First-principles data

Compound, System, Theory, Remark, Result
molybdenum–lutetium neutral-atom pair in isolation, "spin treatment: unrestricted, state: lowest found", scalar-relativistic r²SCAN, -, Nα − Nβ at R = 1.4 Å 1; Nα − Nβ at R = 1.5 Å 1; Nα − Nβ at R = 1.6 Å 1; Nα − Nβ at R = 1.8 Å 3; Nα − Nβ at R = 2 Å 3
β-Si3N4(0001) with 6.0 Cl and 6.0 NH per nm², "etch step (*N)2(*NH)SiCl + HF(g) + HF(g) → (*N)2(*NH)SiF + HCl(g) + HF(g) (HF replacing Cl, with a second HF as the proton's relay), 1.50 nm² cell", RPBE//r²SCAN+rVV10, not checked against measurements, pre-reaction coadsorption energy of the two molecules (negative values indicate binding) -0.15 eV; net energy change from isolated reactants to isolated products -0.74 eV; energy of reaction from infinitely separated reactants to surface-bound products prior to desorption -0.79 eV; ΔE for desorbing both volatile reaction products 0.05 eV